Calculated properties

When F on O's site next to Nb on Hf's site in monoclinic HfO2 in P21/c (charge -1, spin 1/2, on the O site with 3 Hf at a mean 2.08 Å, about C1 symmetry, nucleus: Nb with 6 O at 2.10 to 2.28 Å and 1 F at 2.24 Å, part of the defect and with the most spin) is calculated with PBEsol on HSE06 geometries (remark: transition-metal guests' couplings missed their lab check; this charge is never the stable one; the orbital term is left out, and may be large), the anisotropic hyperfine constant b of ⁹³Nb (A∥ = a + 2b) is -79.1 MHz.